compound & space group & system & theory & remark & IP [eV] \\
\hline
Ba3TiS5(101) surface & I4/mcm & terminated by a half layer of S over Ba, from the bulk band edges & HSE06 & - & 5.55 \\
painite (CaAl9ZrO15(BO3)) & - & (10-10) surface, terminated by 2 O over O and 3 O, from the bulk band edges & r2SCAN & - & 8.11 \\
CuAlSeS(110) surface & I2_12_12_1 & terminated by CuAlS2 over CuAlSe2, from the bulk band edges & r2SCAN & - & 5.47 \\
KCaBr3(001) surface & Pnma & terminated by 2 Br over Br, from the bulk band edges & r²SCAN+rVV10 & - & 7.28 \\
BaCoS2(001) surface & P-1 & terminated by BaCoS2 over BaCoS2, pattern: 1 of 2 that end so, from the bulk band edges & r2SCAN & - & 4.06 \\
YAl7N8(001) surface & Cm & terminated by Al2N over N, from the bulk band edges & HSE06 & - & 6.74 \\
Na2S2O7(100) surface & P-1 & terminated by a half layer of O over a half layer of O and O, from the bulk band edges & r2SCAN & - & 8.73 \\
AgCuAl2S4(102) surface & I-42m & terminated by S over AgCuAl2S2, from the bulk band edges & HSE06 & - & 6.27 \\
KSn2Cl5(001) surface & I4/mcm & terminated by a half layer of Sn2Cl over 2 Cl, from the bulk band edges & r²SCAN+rVV10 & - & 6.18 \\
TbH2Br(0001) surface & R-3m & terminated by Br over Tb, from the bulk band edges & r²SCAN+rVV10 & 4f levels left out & 5.41 \\
murdochite-type Ni6MnO8(100) surface & Fm-3m & terminated by Ni2MnO4 over O, from the bulk band edges & HSE06 & - & 6.54 \\
Sr3In(BO3)3(11-20) surface & R-3 & terminated by SrO over Sr, from the bulk band edges & HSE06 & - & 5.18 \\